At the PBEsol level, Rb2AuCl [R-3m, #166] shows a softest optical mode frequency at q = 0 (negative if unstable) of 52.40 1/cm, a ⟨ε_∞⟩ of 3.135, a polarization-averaged long-wavelength refractive index of 1.771 and a signed birefringence (n_ε − n_ω) of -0.072.
At the HSE06 level, Zr3CdC [Pm-3m, #221] (at the lattice parameters of Zr3InC) shows a calculated bandgap energy of 0.00 eV.
According to GFN1-xTB (tight binding), TiSi3C4 [Amm2] (+0.75% uniaxial strain along [010]) has a mean atomic volume of 11.4 Å^3/atom.
At the r²SCAN+rVV10 level, RuPd5 [P-62m, #189] (+1.5% [11-20] uniaxial strain) shows a mean atomic volume of 14.6 Å^3/atom.
According to MS1, CaSc2TiO6 [R-3, #148] has a mean atomic volume of 13.6 Å^3/atom.
At the HSE06 level, ScGe [Cmcm] shows a mean atomic volume of 19.0 Å^3/atom.
At the PBEsol level, GaAl3As2Sb2 [P-4m2, #115] shows a hole effective mass m_h* harmonically averaged over directions of 0.152 m₀, a modulus of rigidity (Hill average) of 33.89 GPa, a polycrystalline Young's modulus (Hill) of 85.92 GPa, a C11 of 114.5 GPa and a C12 of 26.08 GPa.
According to PBEsol, CaVMnP2 [I-4m2] has a density of 4.516 g cm⁻³, an average nearest-neighbor distance of 2.460 Å, a unit-cell parameter a of 3.818 Å, a lattice parameter c of 10.49 Å and a mean V-site bond distance (CN = 4) of 2.327 Å.
At the PBEsol level, Hf4Al [I4/m, #87] shows a calculated bandgap energy of 0.00 eV.
According to PET-OMat-S (machine-learned potential), LuAl [Pm-3m, #221] has a frequency of the highest optical mode at Γ in the computed cell of 256.0 1/cm.
According to PBEsol, Bi4Al3N7 [R3m, #160] has a density of 9.371 g cm⁻³, an average nearest-neighbor distance of 2.237 Å, a unit-cell parameter a of 3.216 Å, a lattice parameter c of 60.25 Å and a mean Bi-site bond distance (CN = 6) of 2.529 Å.
According to r²SCAN+rVV10, Zr2IClBr4 [Pm, #6] (remark: doubtful: it includes the strain energy of another functional's geometry) has an energy of mixing ΔE_mix (reference states: ZrIBr2 and ZrClBr2, both in space group Ama2) of -4.571 meV atom⁻¹.
At the r²SCAN+D3(BJ) level, La2Y2O [P4/mmm, #123] shows a density of electronic states g(E) within roughly 0.4 eV on either side of the Fermi level of 0.907 states/eV per atom.
At the HSE06 level, A15 V3Sb [Pm-3n, #223] (remark: without LO-TO splitting) shows an ω_max(Γ) of 287 1/cm.
According to PBEsol, LaAlTe2 [Pm, #6] has a hole effective mass m_h* harmonically averaged over directions of 0.126 m₀, a modulus of rigidity (Hill average) of 35.15 GPa, a polycrystalline Young's modulus (Hill) of 86.92 GPa, a Poisson's ratio from the Hill-averaged bulk and shear moduli of 0.236 and a longitudinal wave velocity of the polycrystalline aggregate of 4.049 km/s.
At the r2SCAN level, Hf3N2 [R3m, #160] shows a unit-cell parameter a of 3.185 Å, a lattice parameter c of 23.74 Å, a density of 13.46 g cm⁻³ and an average nearest-neighbor distance of 2.248 Å.
At the HSE06 level, antiperovskite Ca3PbO shows a calculated bandgap energy of 0.41 eV.
According to HSE06, GeSi5C2 [Amm2, #38] (at 4.5 GPa) has a softest optical mode frequency at q = 0 (negative if unstable) of 77.27 1/cm.
At the HSE06 level, cubic Laves phase NbCo2 (+1% [111] uniaxial strain) (remark: without LO-TO splitting) shows an ω_max(Γ) of 384 1/cm.
At the r²SCAN+SOC level, Rb2SnCd2Te4 [C2/m, #12] shows a calculated bandgap energy of 1.11 eV.
According to HSE06, Sc4RuCo [I422] has a calculated bandgap energy of 0.00 eV.
At the HSE06 level, CaCuGe [P63/mmc] shows a calculated bandgap energy of 0.00 eV.
At the PBEsol level, Hf2ZrGa3 [Cmmm, #65] shows a softest optical mode frequency at q = 0 (negative if unstable) of 111.1 1/cm.
At the PET-OMat-S (machine-learned potential) level, HfS [P63/mmc, #194] (at the lattice parameters of TiS) (remark: without LO-TO splitting) shows an ω_max(Γ) of 450 1/cm.
According to PBEsol, Sc2Te2Se [Cc, #9] (+4.5% [010]/[001] shear strain) has a softest optical mode frequency at q = 0 (negative if unstable) of 53.62 1/cm.
At the PET-OMat-S (machine-learned potential) level, Cs2YbCl4 [I4/mmm, #139] shows a softest optical mode frequency at q = 0 (negative if unstable) of 30.59 1/cm.
At the PBEsol level, PbZn3Se4 [P-43m] shows a softest optical mode frequency at q = 0 (negative if unstable) of 39.48 1/cm.
According to PBEsol, Ti6CN5 [P-3m1, #164] has a compression modulus of 295 GPa.
At the r2SCAN level, K4SiCN4 [C2/m, #12] (remark: doubtful: the cell and its end members may not have kept one structure) shows an energy of mixing ΔE_mix (reference states: K2CN2 and K2SiN2, both in space group C2/m) of 26.74 meV atom⁻¹.
According to r2SCAN, Zn2PtAg [P4/mmm] has a density of electronic states g(E) within roughly 0.2 eV on either side of the Fermi level of 0.211 states/eV per atom, a directionally averaged bare plasma frequency of 7.345 eV, a basal-plane Drude plasma energy ħω_p of 6.667 eV, a free-carrier plasma energy in the c direction of 8.541 eV, a ρ_0λ averaged over transport directions of 11.94 10⁻¹⁶ Ω m² and a ρλ figure of merit for basal-plane transport of 13.94 10⁻¹⁶ Ω m².
According to HSE06, CdSiF6 [Fm-3m, #225] (remark: without LO-TO splitting) has an ω_max(Γ) of 726 1/cm.
According to optPBE-vdW, CaPt2SiGe [I4mm] has an E_form of -0.79 eV atom⁻¹.